{"formula": "MoO2I2 adsorbed on Mo/Si-terminated tetragonal MoSi2(110)", "xc": "RPBE//rev-vdW-DF2", "remark": "the same calculation in rev-vdW-DF2 missed its lab check", "adsorption energy E_ads (negative = bound) [eV]": -2.47, "formation energy taking Mo(s), HI(g), H2O(g) and H2(g) as the reference states [eV]": -3.30}
{"formula": "alpha-aluminum oxide", "sg": "#167", "case": "niobium substitutional on aluminum, charge +1, spin 1/2, about C1 symmetry, nucleus: O with 3 Al at 1.86 to 1.99 Å and 1 Nb at 2.01 Å, 2.01 Å from the atom with the most spin", "xc": "r2SCAN on HSE06 geometries", "remark": "the sign means little, as η is near 1", "e²qQ/h for ¹⁷O [MHz]": 2.50}
{"formula": "Ru substituting for Al at the Σ7 (321)[-111] symmetric tilt grain boundary in CsCl-type NiAl", "case": "one solute atom per 0.92 nm²", "xc": "DFT-PBEsol", "remark": "not checked against measurements", "effect of solute on work of separation, per solute atom, Rice-Wang (positive = cohesion-enhancing, negative = embrittling), ground-state solute site on either fracture surface [eV]": 0.35}
{"formula": "elementary step Si(CH3)(CHCH2)* → SiCHCH2* + CH3* over Al/Cu-terminated CuAl2(101) (θ phase)", "xc": "r2SCAN+rVV10//rev-vdW-DF2", "remark": "not checked against measurements; the surface itself rearranges", "ΔE_rxn (species adsorbed separately) [eV]": 0.03}
{"formula": "fluorinated anatase TiO2(101), with 5.2 terminal F and 5.2 bridging F per nm²", "case": "surface Ti atom (bonded to 2 F and 4 O, and to O of the adsorbate; 1.4 Å below the adsorbate-free surface's top heavy atom) beside intact adsorbed iPrOH, coverage 0.86 per nm²", "xc": "HSE06 ΔSCF on r2SCAN+rVV10 geometries", "remark": "its lab check passed, but had no case like this; its calibration, in a metal, may not carry over; less sure, as electrons probably drifted into a level that the hole pulls down; functionals disagree widely; less sure for a transition metal in a compound", "Ti 2p3/2 core ionization energy (relative to the vacuum level of the surface with no adsorbate, calibrated using one experimental peak) [eV]": 466.31}
{"formula": "reaction CH3C(O)OOH + SiH3(OH) → CH3COOH + SiH2(OH)2 in aqueous solution", "case": "undissociated species, c = 1 mol/L, pure H2O as implicit solvent only", "xc": "LC-ωPBE-D3(BJ)/SMD//B3LYP-D4", "remark": "checked against only a few measurements", "reaction free energy at 25 °C [kJ mol⁻¹]": -446.1}
{"formula": "clean β-Si3N4(0001) surface", "case": "C atom (bonded to 2 H, C and Ga; one of 2 alike) of intact adsorbed GaEt3, surface coverage 0.67 nm⁻²", "xc": "PBEsol ΔSCF on r2SCAN+rVV10 geometries", "remark": "not checked against measurements; the surface is metastable, as it has a lower form; partly dissociated, with a bond stretched by over 18%; at best metastable, as a reacted form is lower", "C 1s binding energy shift referenced to C bonded to 2 H, C and Ga in gaseous triethylgallium [eV]": 0.33}
{"formula": "Ru(0001)-(1×1)-H with H in all fcc hollows", "case": "C atom (in a molecule with no bond to the surface; bonded to 3 H and In; one of 3 alike) of intact adsorbed InMe3, surface coverage 0.99 nm⁻²", "xc": "PBEsol ΔSCF on r2SCAN+rVV10 geometries", "remark": "its lab check passed, but had no case like this", "C 1s core-level binding energy relative to E_F (calibrated against one experimental peak) [eV]": 282.76}
{"formula": "additional cobalt atom in the amorphous Na2Si2O5 matrix", "case": "total charge +3, E_F halfway between the band edges, sample mean over cells with the metal at each cell's lowest-energy site", "xc": "DD-PBE0 on r2SCAN geometries", "remark": "not checked against measurements; a learned potential made the glass", "solution energy with a gas-phase Co atom as reference [eV]": -1.45}
{"formula": "SnO2 (amorphous)", "case": "reaction Sn-O + HBr → Sn-Br + H-O of one molecule with one Sn-O bond, local geometry of one bond selected for a low transition state: length 2.23 Å, Sn–O–Sn angles involving it 99° and 147°, 6 O nearest neighbours at the attacked Sn, 3 Sn at the leaving O", "xc": "PBE0-D3(BJ) on r2SCAN+rVV10 geometries", "remark": "a learned potential made the glass; the molecule splits at another bond first", "computed Γ-point band gap of the product supercell [eV]": 2.18}
{"formula": "a-Ga-Zn-O (cation ratio Ga:Zn = 1:5)", "case": "O atom (bonded to 4 Zn; 2.72 Å from the defect) at interstitial H (charge -1; as H on metal; nearest metals Zn at 1.6 Å, Zn at 1.6 Å, Zn at 2.8 Å, Zn at 2.9 Å and Zn at 3.2 Å)", "xc": "DFT-r2SCAN", "remark": "such values missed their lab check; a learned potential made the glass; usually not the lowest form at this charge; includes a lasting rearrangement of the glass", "C_Q(¹⁷O) [MHz]": -1.26, "quadrupolar asymmetry parameter η_Q": 0.44}
{"formula": "polar orthorhombic (Pca21) HfO2 with Ba on 3.12% of the cation sites and Mo on 3.12% of the cation sites", "case": "stress-free, one quasi-random Hf30BaMoO64 cell", "xc": "r2SCAN+rVV10", "remark": "not checked against measurements", "average high-frequency dielectric constant ε_∞": 4.87}
{"formula": "amorphous SiO2 with 4.1 OH per nm²", "case": "band of the symmetric N-C stretch of CH3 bonded to N (one mode per cell) at the reacting site after the step O-H* + SiMe3(NMe2) → O-SiMe2(NMe2)* + CH4, 1.5 nm² cell", "xc": "r2SCAN+rVV10", "remark": "such values missed their lab check in r2SCAN+rVV10; one small patch, and a learned potential made the glass; noisy force constants; the product may have lower forms", "harmonic frequency [cm-1]": 953, "ω_harm (D in place of H) [cm-1]": 828}
{"formula": "wurtzite gallium nitride", "sg": "#186", "case": "magnesium substitutional on gallium adjacent to a boron substitutional on gallium, charge 0, spin 1/2, about C1 symmetry, nucleus: Ga with 4 N at 1.92 to 1.94 Å, 1.93 Å from the atom with the most spin", "xc": "DFT-HSE06", "remark": "the isotropic part lacks core polarization", "Fermi contact term for ⁶⁹Ga [MHz]": -105, "Ga-69 dipolar hyperfine constant A_dip (A∥ = A_iso + 2A_dip) [MHz]": -0.93}
{"formula": "Si3Ge:Mg (P-4m2, [Mg] = 7.5×10²⁰ cm⁻³, 2.08% of Si sites)", "case": "ordered alloy, periodic neutral dopants, site beside 2 Si and 2 Ge, undoped r2SCAN lattice, site symmetry mm2, no SOC", "xc": "LAK on r2SCAN geometries", "remark": "not checked against measurements; its carriers are neither clearly free nor bound", "energy of the conduction valley at 0.33 along Γ→Z above the CBM, undoped host [eV]": 0.156, "doping-induced change in the energy of the conduction valley at 0.33 of the way along Γ→Z relative to the CBM [eV]": 0.015}
{"formula": "amorphous In-Ga-Zn oxide (In:Ga:Zn = 5:1:3)", "case": "O atom (bonded to 2 In and 2 Zn; 3.62 Å from the defect) at an O vacancy (charge 0; the missing O was bonded to 2 In, 1 Ga and 1 Zn; nearest metals In at 1.7 Å, In at 1.9 Å, Zn at 2.6 Å, Ga at 3.2 Å and Ga at 3.3 Å)", "xc": "DFT-r2SCAN", "remark": "such values missed their lab check; a learned potential made the glass", "C_Q(¹⁷O) [MHz]": 2.76, "quadrupolar asymmetry parameter η_Q": 0.77}
{"formula": "bare Pt(111)", "case": "surface Pt atom (bonded to 9 Pt, and to O of the adsorbate; 0.1 Å above the adsorbate-free surface's top heavy atom; one of 3 alike) beside the adsorbed product of the step OH* → O* + H* (earlier: OH is adsorbed alone), coverage 0.94 per nm²", "xc": "r2SCAN on r2SCAN+rVV10 geometries", "remark": "the program warned about the relaxation's electronic state; the product may have lower forms", "initial-state Bader charge of Pt (no core hole) [e]": 0.21, "Pt Bader charge (core-hole state, incl. hole charge) [e]": 0.21}
{"formula": "ZrB2", "sg": "P6/mmm", "case": "dissolved Ti, rich limits set by the pure elements or spontaneous vacancies, ignoring other compounds", "xc": "PBEsol on r2SCAN geometries", "remark": "not checked against measurements; may not be converged with the cell's size; this route is in doubt", "equilibrium activation energy for diffusion by the interstitial mechanism, relative to its most stable site (Zr-rich limit) [eV]": 11.42, "equilibrium activation energy for diffusion by the interstitial mechanism, relative to its most stable site (B-rich limit) [eV]": 14.66}
{"formula": "a 2-atom Bi cluster on monolayer WS2", "case": "lowest form found, unreacted with the surface", "xc": "rev-vdW-DF2", "remark": "the same calculation in r2SCAN+rVV10 missed its lab check", "binding energy per atom relative to isolated adatoms (positive = bound) [eV]": 1.34, "energy cost of splitting off one atom as an isolated adatom [eV]": 2.68, "average binding energy per atom of the supported cluster, free-atom reference (positive = bound) [eV]": 1.67}
{"formula": "second transition state in the aqueous oxidation of the Si-H bond of SiH2(CH3)-H (a cluster model of hydrogen-rich SiC or SiCO) by peracetic acid", "case": "3 further explicit waters, etchant at 1 mol/L, multistep oxidation; at this point: H-O forms, Si-H breaks, O-O breaks and H transfer", "xc": "ωB97M-V/SMD//B3LYP-D4", "Wiberg bond index (WBI) for the Si-H bond to the departing group": 0.66, "IAO-derived charge of the silicon center [e]": 0.98, "IAO atomic charge on the departing H atom [e]": -0.16}
{"formula": "wurtzite aluminum nitride", "sg": "#186", "case": "yttrium substitutional on aluminum adjacent to an oxygen substitutional on nitrogen, q = 0, S = 1/2, approximately C1 symmetry", "xc": "PBEsol on HSE06 geometries", "remark": "this charge is never the stable one", "total net spin on aluminum atoms [electrons]": 0.43, "total net spin on nitrogen atoms [electrons]": 0.30, "total net spin on oxygen atoms [electrons]": 0.07, "total net spin on yttrium atoms [electrons]": 0.19}
{"formula": "one Ne atom on free-standing graphene with a trivacancy", "xc": "RPBE-D3(0) on r2SCAN+rVV10 geometries", "remark": "r2SCAN+rVV10 missed its lab check on the few such cases measured; assumes that the spin changes freely; partly strain, at r2SCAN+rVV10's lattice constant", "permeation barrier from the physisorbed state [eV]": 3.22}
{"formula": "bare InAs(110) surface", "case": "reaction H2S(g) → SH* + H* (dissociative adsorption; SH goes to the In atom and H to the As atom) at two bonded surface atoms (bare In and bare As), A = 1.57 nm² per surface cell", "xc": "rev-vdW-DF2//r2SCAN+rVV10", "remark": "r2SCAN+rVV10 missed its lab check on barriers", "ΔE‡ (from the adsorbed state) [eV]": 0.98, "relative energy of the transition state (zero = separated reactants) [eV]": 0.29, "reverse activation energy [eV]": 0.97}
{"formula": "zinc-blende CdTe", "sg": "F-43m", "case": "interstitial B, with the pure elements as reservoirs", "xc": "rev-vdW-DF2 with HSE06 band edges", "remark": "a lower state may be missing; not checked against measurements", "E_form (E_F at midgap) [eV]": 3.29, "favoured charge state with the Fermi energy at the middle of the band gap [e]": 1}